Simulation summary

compound, case, theory, remark, result
bare Ru(0001) surface, "reaction Mn(EtCp)2 → Mn(EtCp)* + EtCp* (Mn(EtCp)2 = bis(ethylcyclopentadienyl)manganese), 1.01 nm² of surface per supercell", r2SCAN+rVV10, "this method missed its lab check on barriers; from a constrained structure, not a true saddle; the gas's spin state is unsure", transition-state energy relative to the separated reactants -3.86 eV
bare Cu(111) surface, "reaction Ru(acac)3 → C15H20O6Ru* + H* (by C-H scission; Ru(acac)3 = tris(acetylacetonato)ruthenium), in-plane cell area 1.48 nm², pressure of the gas 10 Pa", transition-state theory on rev-vdW-DF2//r2SCAN+rVV10, "this method missed its lab check on sticking probabilities; a lower, reacted state exists; with estimated vibrations", activation energy for reaction out of the adsorbed state from the Arrhenius equation at 250 °C 0.78 eV; log10 of the rate constant from the adsorbed state in s⁻¹ at 250 °C 5.2; common logarithm of the rate coefficient for the reverse process (per second) at 250 °C 3.1; log10 of the reaction probability at 250 °C -11.0
bare W(110) surface, "reaction MoCl5 → MoCl4* + Cl* at a full inhibitor layer of butanethiol (bound by BuSH → C4H9S* + ½ H2; 6.1 per nm²), in-plane cell area 1.48 nm², pressure of the gas 10 Pa", transition-state theory on rev-vdW-DF2//r2SCAN+rVV10, "not checked against measurements; each molecule is taken to wait as the bound ion; from a constrained structure, not a true saddle; the adsorbed precursor is ionized, so this holds only at about one per cell; the final products' energy is unknown; the inhibitors move aside, over an unknown barrier; the top may be a constrained point on the way into the layer; with estimated vibrations", "base-10 logarithm of the per-site net rate in s⁻¹ at 250 °C, assuming no competing reactions -26.9; base-10 logarithm of the per-site net rate in s⁻¹ at 400 °C, assuming no competing reactions -21.1; base-10 logarithm of the per-site net rate in s⁻¹ at 550 °C, assuming no competing reactions -17.4"
amorphous HfO2 surface bearing 6.7 OH groups per nm², "reaction O-H* + HfCl4 → O-HfCl3* + HCl at a full inhibitor layer of butyltrihydroxysilane (bound by Si(nBu)(OH)3 + OH* → SiC4H11O3* + H2O; 4.2 per nm²), less one molecule per cell,, in-plane cell area 1.19 nm², pressure of the gas 10 Pa", transition-state theory on r2SCAN+rVV10, "not checked against measurements; from a constrained structure, not a true saddle; one patch of a glass that a learned potential made; the reference layer relaxed to a lower form; with estimated vibrations", "activation energy for reaction out of the adsorbed state from the Arrhenius equation at 250 °C 1.05 eV; log₁₀ of the Arrhenius prefactor for the surface reaction starting from the adsorbed state, in s⁻¹, at 250 °C 12.2; log10 of the rate constant from the adsorbed state in s⁻¹ at 250 °C 2.1; log10 of the reaction probability at 250 °C -0.2"
"O-covered TiN(111) (1 ML O in the sites the next N layer would occupy), 1/3 of the O carrying H", "reaction O-H* + Ru(PhEt)(Et-chd) → O-Ru(PhEt)(Et-chd·H)* (Ru(PhEt)(Et-chd) = (1-ethyl-1,4-cyclohexadiene)(ethylbenzene)ruthenium), 0.93 nm² of surface per supercell", r2SCAN+rVV10, -, transition-state Bader charge of the reacting O atom -1.24 e; transition-state Bader charge of the reacting H atom 0.06 e; transition-state Bader charge of the reacting Ru atom 0.62 e; transition-state Bader charge of the reacting C atom -0.10 e
"amorphous MoO3 with an OH density of 4.1 nm⁻², as a model of native Mo oxide", "tetrakis(dimethylamido)hafnium adsorbed on a full inhibitor layer of 3-hexyne (bound by hexyne + H* → C6H11*; 2.7 per nm²), less one molecule per cell,, 1.46 nm² of surface per supercell", transition-state theory on r2SCAN+rVV10, not checked against measurements; one patch of a glass that a learned potential made; with estimated vibrations, activation energy of non-dissociative desorption at 250 °C (Arrhenius) 0.97 eV; log10 of the pre-exponential factor for molecular desorption in s⁻¹ at 250 °C 19.1; decadic logarithm of the molecular desorption rate constant in s⁻¹ at 150 °C 7.5; decadic logarithm of the molecular desorption rate constant in s⁻¹ at 250 °C 9.8; decadic logarithm of the molecular desorption rate constant in s⁻¹ at 350 °C 11.2
amorphous Al2O3 surface bearing 7.2 OH groups per nm², "reaction MoCl5 → MoCl4* + Cl* at a full inhibitor layer of trimethoxy(phenyl)silane (bound by SiPh(OMe)3 + H* → SiC8H11O2* + CH4O; 1.8 per nm²), in-plane cell area 1.11 nm², pressure of the gas 10 Pa", transition-state theory on optB88-vdW//r2SCAN+rVV10, "not checked against measurements; from a constrained structure, not a true saddle; in the adsorbed product the ligand only bridges to the surface; no saddle was found; one patch of a glass that a learned potential made; the product can fall back, so it assumes a further step that takes 1 s; the slab has a lower form; with estimated vibrations", "base-10 logarithm of the per-site net rate in s⁻¹ at 250 °C, assuming no competing reactions -3.7; base-10 logarithm of the per-site net rate in s⁻¹ at 400 °C, assuming no competing reactions -6.0; base-10 logarithm of the per-site net rate in s⁻¹ at 550 °C, assuming no competing reactions -7.4"
bare Pt(111), "reaction Ru(tmm)(CO)3 → C7H5O3Ru* + H* (by C-H scission; Ru(tmm)(CO)3 = tricarbonyl(trimethylenemethane)ruthenium) at a full inhibitor layer of pyridine (bound by pyridine → C5H4N* + ½ H2; 4.2 per nm²), 1.67 nm² cell", r2SCAN+rVV10, "the inhibitors move aside, over an unknown barrier", transition-state Bader charge of the reacting C atom -0.15 e; transition-state Bader charge of the reacting H atom 0.03 e
bare Co(0001), "reaction C6H9* + H2O → hexyne + OH* at a full inhibitor layer of 3-hexyne (bound by hexyne → C6H9* + ½ H2; 3.4 per nm²), 1.47 nm² cell", rev-vdW-DF2//r2SCAN+rVV10, r2SCAN+rVV10 missed its lab check on layers' densities and losses; a higher saddle may lie on the way, activation energy E_a referenced to the adsorbed state 0.99 eV; transition-state energy relative to the separated reactants 0.80 eV
bare Mo(110) surface, "reaction AlCl3 → AlCl2* + Cl* at a full inhibitor layer of (dimethylamino)trimethylsilane (bound by SiMe3(NMe2) → SiC5H14N* + ½ H2; 2.0 per nm²), 1.54 nm² of surface per supercell", r2SCAN+rVV10, "not checked against measurements; other bonds change too; the inhibitors move aside, over an unknown barrier", "reaction energy with the products still adsorbed, referenced to the separated reactants -3.12 eV"
amorphous SiO2 surface bearing 4.1 OH groups per nm², "reaction O-H* + Cu(hfac)2 → O-Cu(hfac)* + Hhfac (Cu(hfac)2 = bis(hexafluoroacetylacetonato)copper) at a full inhibitor layer of (dimethylamino)trimethylsilane (bound by SiMe3(NMe2) + H* → SiC3H9* + C2H7N; 2.8 per nm²), in-plane cell area 1.45 nm², pressure of the gas 10 Pa", transition-state theory on HSE06-D3(BJ)//r2SCAN+rVV10, not checked against measurements; one patch of a glass that a learned potential made; the slab has a lower form; with estimated vibrations, common logarithm of the rate coefficient for the reverse process (per second) at 250 °C 11.4; log10 of the reaction probability at 250 °C -22.4
"hydroxylated rutile SnO2(110), with 4.7 terminal OH and 4.7 bridging OH per nm²", "bis(ethylcyclopentadienyl)ruthenium adsorbed, 1.29 nm² cell", transition-state theory on HSE06-D3(BJ)//r2SCAN+rVV10, not checked against measurements; an electron probably moves on adsorption; sensitive to the slab's thickness, activation energy of non-dissociative desorption at 250 °C (Arrhenius) 0.80 eV; decadic logarithm of the molecular desorption rate constant in s⁻¹ at 150 °C 7.8; decadic logarithm of the molecular desorption rate constant in s⁻¹ at 250 °C 9.6; decadic logarithm of the molecular desorption rate constant in s⁻¹ at 350 °C 10.8; decadic logarithm of the molecular desorption rate constant in s⁻¹ at 450 °C 11.7
"bare TaN(100) (cubic, distorted)", "reaction C4H10O3P* + H2O → BuPO3H2 + OH* at a full inhibitor layer of butylphosphonic acid (bound by BuPO3H2 → PC4H10O3* + ½ H2; 5.2 per nm²), 1.54 nm² of surface per supercell", r2SCAN+rVV10, this method missed its lab check on layers' densities and losses; the ideal slab's distortion is peculiar to this cell; the reference surface relaxed to a lower form, activation energy E_a referenced to the adsorbed state 0.29 eV; transition-state energy relative to the separated reactants 0.14 eV
"Co native oxide surface model: wurtzite CoO(0001), 5.7 OH/nm², all bridging", "reaction O-H* + Ru(tmm)(CO)3 → O-Ru(CO)3(tmm·H)* (Ru(tmm)(CO)3 = tricarbonyl(trimethylenemethane)ruthenium) at a full inhibitor layer of 3-hexyne (bound by hexyne + H* → C6H11*; 2.8 per nm²), 1.40 nm² of surface per supercell", r2SCAN+rVV10, "not checked against measurements; from a constrained structure, not a true saddle", "transition-state energy relative to the separated reactants 3.00 eV; activation energy E_a referenced to the adsorbed state 3.40 eV; shift of the transition-state energy by the inhibitor, inhibited less uninhibited surface, each at its best site 2.80 eV"
"disordered RuO2 layer on Ru(0001), with 3.8 OH per nm² (a model of ruthenium's native oxide)", "trimethylaluminium adsorbed, 1.57 nm² cell", r2SCAN+rVV10, "a lower, reacted state exists; includes a change of the surface's moments; includes a rearrangement of the surface; one patch of a glass that a learned potential made", "shortest adsorbate–surface Al–O distance (Al of the adsorbate, O of the surface) 1.78 Å; shortest adsorbate–surface C–Ru distance (C of the adsorbate, Ru of the surface) 2.18 Å; maximum relative elongation of the molecule's Al–C bonds on adsorption 11 %; total Bader charge of the adsorbed molecule 0.88 e"
"Cu2O(100) with 5.6 bridging OH per nm² (a model of copper's native oxide), carrying the product of O-H* + Ru(dmpd)2 → O-Ru(dmpd)* + Hdmpd", "H2 adsorbed, 1.43 nm² cell, gas at 10 Pa", transition-state theory on r2SCAN+rVV10, not checked against measurements; a bond of the adsorbed molecule is much longer than in the gas; the precursor's own reaction is doubtful; the reference surface relaxed to a lower form, "common logarithm of the fraction of sites occupied by the intact molecule at equilibrium at 250 °C, disregarding reactions -9.0"
β-Si3N4(0001) with 6.0 Cl and 6.0 NH per nm², "reaction Cl* + Hf(NEtMe)4 → NEtMe* + HfCl(NEtMe)3 (Hf(NEtMe)4 = tetrakis(ethylmethylamido)hafnium), 1.50 nm² cell, gas at 10 Pa", transition-state theory on rev-vdW-DF2//r2SCAN+rVV10, this method missed its lab check on sticking probabilities, activation energy for reaction out of the adsorbed state from the Arrhenius equation at 250 °C 2.47 eV; log10 of the rate constant from the adsorbed state in s⁻¹ at 250 °C -15.5; common logarithm of the rate coefficient for the reverse process (per second) at 250 °C -20.8; log10 of the reaction probability at 250 °C -29.5